DFT results

O6 Ti1 Zn2 Zr1 [C2/m]; PBE0+D3(BJ)-ATM (remark: doubtful: it includes the strain energy of another functional's geometry); energy of mixing from ZnZrO3 and ZnTiO3 in the C2/m structure: 24.81 meV/atom